Calculated properties

Calculations on hafnium substituting for molybdenum next to one hydrogen adatom in free-standing monolayer 2H-MoSe2 with rev-vdW-DF2 (remark: the same atoms are lower as another defect; not checked against measurements) yield a formation energy when neutral (from hcp Hf, H2 gas and bcc Mo) of 0.07 eV.

With r²SCAN+rVV10, we obtain for an W-for-Hf substitution with an adjacent S vacancy in isolated monolayer 1T-HfS2 (remark: depends on the cell's size; a lower bound, as the guest's own compounds aren't counted; not checked against measurements) a formation energy in charge state 0, Hf-rich conditions, with W in equilibrium with bcc W of 5.06 eV and a formation energy in charge state 0, S-rich conditions, with W in equilibrium with bcc W of 2.46 eV.

With r²SCAN+rVV10, we obtain for cobalt substituting for molybdenum next to one hydrogen adatom in free-standing monolayer 2H-MoS2 (remark: a lower bound, as the guest's own compounds aren't counted; not checked against measurements) a formation energy of the uncharged defect under molybdenum-rich conditions, with cobalt from hexagonal close-packed cobalt and hydrogen from H2 gas of 3.65 eV and a formation energy of the uncharged defect under sulfur-rich conditions, with cobalt from hexagonal close-packed cobalt and hydrogen from H2 gas of 0.87 eV.

With HSE06, we obtain for substitutional NO on the S site in freestanding single-layer 1T-SnS2 (remark: a lower bound, as the guest's own compounds aren't counted; not checked against measurements) a formation energy of the defect in its neutral state, Sn-rich, with N from N2 gas and O from O2 gas of 0.46 eV and a formation energy of the defect in its neutral state, S-rich, with N from N2 gas and O from O2 gas of 1.14 eV.

Calculations on Cu interstitial inside the layer of free-standing monolayer 1T-PtSe2 with rev-vdW-DF2 (remark: the same atoms are lower as another defect; not checked against measurements) yield an E^f[D^0] with fcc Cu as the Cu reservoir of 2.07 eV.

Calculations on an adsorbed tungsten atom on freestanding single-layer WS2 (2H phase) under a biaxial tensile strain of 4% with r²SCAN+rVV10 (remark: the adatom has sunk in, nearly as a split interstitial; the same atoms are lower as another defect; not checked against measurements) yield a neutral defect formation energy referenced to bcc W of 5.37 eV, an energy of formation when neutral, tungsten-rich environment of 5.37 eV and an energy of formation when neutral, sulfur-rich environment of 7.76 eV.

With rev-vdW-DF2, we obtain for free-standing 2H-MoTe2 monolayer with Fe at the Te site (remark: not checked against measurements) a formation energy of the neutral defect with bcc Fe and solid Te as references of 3.23 eV.

With HSE06, we obtain for arsenic atom replacing tin in a free-standing 1T-SnSe2 monolayer (remark: a lower bound, as the guest's own compounds aren't counted; not checked against measurements) an uncharged-defect formation energy (Sn-rich, μ_As from solid As) of 1.67 eV and an uncharged-defect formation energy (Se-rich, μ_As from solid As) of 0.45 eV.

Calculations on OH on Se's site in free-standing monolayer GeSe (puckered) with r²SCAN+rVV10 (remark: a lower bound, as the guest's own compounds aren't counted; not checked against measurements) yield a formation energy of the defect in its neutral state, Ge-rich, with O from O2 gas and H from H2 gas of -1.02 eV and a formation energy of the defect in its neutral state, Se-rich, with O from O2 gas and H from H2 gas of -0.85 eV.